Calculated properties

Within r2SCAN, beryllium incorporated on the gallium sublattice neighboring a vacancy on the gallium sublattice in wurtzite GaN (P6$_3$mc, #186) (net spin 3 μB at charge -1 and 2 μB at charge -2, in a metastable form at charge -2) (remark: the spin is unsure; such energies were too low in their lab check) is found to have an E$_{em}$ for electron capture at q = -1 (vertical, if radiative) of 0.76 eV, a vertical optical transition energy for electron ionization at q = -2 of 1.48 eV, a vertical emission energy for radiative hole capture at charge state -2 of 0.89 eV and a vertical optical transition energy for hole ionization at q = -1 of 1.61 eV.
Within HISS, manganese incorporated on the zirconium sublattice in monoclinic ZrO$_2$ (net spin 4 μB at charge -1 and 5 μB at charge -2) (remark: such values missed their lab check) is found to have an E$_{em}$ for electron capture at q = -1 (vertical, if radiative) of 1.25 eV and a vertical optical transition energy for electron ionization at q = -2 of 4.63 eV.
Cobalt incorporated on the gallium sublattice in beta-Ga$_2$O$_3$ (C2/m, #12) (on the Ga site with 6 O neighbours at a mean 2.00 Å, net spin 2 μB at charge 0 and 3 μB at charge -1, in a metastable form at charge 0) was studied in HSE06 (remark: a lower electronic state was found; such energies were too low in their lab check), where its E$_{em}$ for electron capture at q = 0 (vertical, if radiative) equals 0.80 eV and its vertical optical transition energy for electron ionization at q = -1 equals 3.19 eV.
Within HSE06, nitrogen incorporated on the oxygen sublattice in tetragonal rutile SnO$_2$ (net spin 0 μB at charge +5 and 1 μB at charge +4) (remark: it has rearranged away from the named sites; the same atoms are lower as another defect; an unsure charge correction; such energies were too low in their lab check) is found to have an E$_{em}$ for electron capture at q = +5 (vertical, if radiative) of 0.91 eV and a vertical optical transition energy for hole ionization at q = +5 of 1.95 eV.
Within DD-r2SCAN, carbon incorporated on the nitrogen sublattice in zinc blende BN (net spin 0 μB at charge +1 and 1 μB at charge 0) (remark: such values missed their lab check) is found to have an E$_{em}$ for electron capture at q = +1 (vertical, if radiative) of 5.01 eV and a vertical optical transition energy for hole ionization at q = +1 of 1.67 eV.
Pt on Si's site next to interstitial C in diamond cubic Si (Fd-3m) (net spin 1 μB at charge +1 and 0 μB at charge 0, in a metastable form at charge +1) was studied in DD-r2SCAN (remark: the same atoms are lower as another defect; the spin is unsure; such values missed their lab check), where its E$_{em}$ for electron capture at q = +1 (vertical, if radiative) equals 0.91 eV, its vertical optical transition energy for electron ionization at q = 0 equals 1.10 eV, its vertical emission energy for radiative hole capture at charge state 0 equals 0.05 eV and its vertical optical transition energy for hole ionization at q = +1 equals 0.24 eV.
Rhenium incorporated on the aluminum sublattice in wurtzite AlN (net spin 1 μB at charge -1 and 0 μB at charge -2, in a metastable form at charge -1) was studied in HSE06 (remark: such energies were too low in their lab check), where its E$_{em}$ for electron capture at q = -1 (vertical, if radiative) equals 0.19 eV, its vertical optical transition energy for electron ionization at q = -2 equals 1.89 eV, its vertical emission energy for radiative hole capture at charge state -2 equals 3.70 eV and its vertical optical transition energy for hole ionization at q = -1 equals 5.40 eV.
Within HISS, carbon incorporated on the oxygen sublattice in Hf1 O4 Zr1 (Pc, #7) (on the O site with 2 Hf + 2 Zr neighbours at a mean 2.19 Å, net spin 0 μB at charge +4 and 1 μB at charge +3, in a metastable form at charge +4) (remark: it has rearranged away from the named sites; the host also self-traps holes; such values missed their lab check) is found to have a vertical emission energy for radiative hole capture at charge state +3 of 1.40 eV and a vertical optical transition energy for hole ionization at q = +4 of 4.66 eV.
A nitrogen interstitial defect in alpha-Al$_2$O$_3$ (net spin 2 μB at charge +1 and 1 μB at charge 0) was studied in HSE06 (remark: the same atoms are lower as another defect; such energies were too low in their lab check), where its E$_{em}$ for electron capture at q = +1 (vertical, if radiative) equals 3.92 eV, its vertical optical transition energy for electron ionization at q = 0 equals 7.23 eV, its vertical emission energy for radiative hole capture at charge state 0 equals 0.89 eV and its vertical optical transition energy for hole ionization at q = +1 equals 4.20 eV.
Within DD-r2SCAN, Zn on Hf's site in HfSiO4 (I41/amd) (net spin 1 μB at charge -1 and 0 μB at charge -2) (remark: one charge is never the lowest (negative U); such values missed their lab check) is found to have an E$_{em}$ for electron capture at q = -1 (vertical, if radiative) of 5.26 eV, a vertical optical transition energy for electron ionization at q = -2 of 7.91 eV, a vertical emission energy for radiative hole capture at charge state -2 of 0.67 eV and a vertical optical transition energy for hole ionization at q = -1 of 3.33 eV.
Within r2SCAN, ruthenium incorporated on the indium sublattice in bixbyite In$_2$O$_3$ (Ia$\bar{3}$, #206) (on the In site with 6 O neighbours at a mean 2.18 Å, net spin 3 μB at charge +2 and 2 μB at charge +1) (remark: such energies were too low in their lab check) is found to have an E$_{em}$ for electron capture at q = +2 (vertical, if radiative) of 0.10 eV and a vertical optical transition energy for electron ionization at q = +1 of 1.31 eV.